* Be-doped GaSb (F-43m, 5.5×10²⁰ cm⁻³, 3.12% of Ga sites substituted), non-SOC calculation, ordered array of charge-neutral dopants, undoped r2SCAN+rVV10 cell parameters: r2SCAN (remark: not checked against measurements) distance of E_F below the VB edge 0.250 eV, distance of the Fermi level below the bottom of the conduction band 0.796 eV
* Zn-doped AlP (F-43m, 7.6×10²⁰ cm⁻³, 3.12% of Al sites substituted), periodic charge-neutral doping, pristine r2SCAN lattice constants, SOC not included: LAK on r²SCAN geometries (remark: not checked against measurements) distance of E_F below the VB edge 0.111 eV, distance of the Fermi level below the bottom of the conduction band 2.444 eV
* Si3Ge (P-4m2) with a substitutional Be concentration of 7.5×10²⁰/cm³ (6.25% of Ge lattice sites), periodically doped ordered alloy, neutral impurities, r2SCAN cell parameters from before doping, excluding SOC: r2SCAN (remark: not checked against measurements) depth of the Fermi level below the VBM (pristine host, same hole density, compensating jellium) 0.427 eV